Simulation summary

## TiCuB (Cmcm), (001) plane strained biaxially by -2.25%, remaining dimensions unchanged
LDA results
density of states within about 0.2 eV of the Fermi level: 0.346 states/eV per atom
energy relative to the unstrained cell: 16.94 meV/atom
mean in-plane stress, positive in tension: -12.40 GPa

## ordered BaGe0.5Si0.5N2 (I-4)
PET-OMAD-S+D3(BJ) (machine-learned potential) results
volume: 14.6 Å³/atom

## YAgSe2 (P212121)
HSE06 results
lowest optical phonon at the zone centre (negative if imaginary): 29.19 cm⁻¹

## YHBrI (P63mc), +2% uniaxial strain along [0001]
rVV10 results
lowest optical phonon at the zone centre (negative if imaginary): 14.85 cm⁻¹

## Mg3Zn3S2Te4 (P3m1)
AK13 results
electron effective mass: 0.45 m_e

## Li2CaZnSb2 (P-4m2)
PBEsol results
remark: doubtful
static dielectric constant: 20.9

## Zn6TiO8 (Fm-3m)
PBEsol results
elastic constant C44: 67.40 GPa
Poisson's ratio (Hill average): 0.344
longitudinal speed of sound in a polycrystal: 6.206 km/s
transverse speed of sound in a polycrystal: 3.024 km/s
elastic Debye temperature: 464.2 K

## Al3PAsSb (P3m1)
PBEsol results
volume: 24.0 Å³/atom

## ScIn2N3 (Cmc21), same cell size and shape as ScGa2N3
DD-r2SCANH results
computed smallest direct gap: 2.963 eV

## ZnAl (R-3m)
r2SCAN results
volume: 15.2 Å³/atom

## CoAu2In2 (P3m1)
HSE06 results
magnetic moment: 0.40 μB/atom

## ZnHfN2 (P3m1)
PBEsol results
volume: 11.9 Å³/atom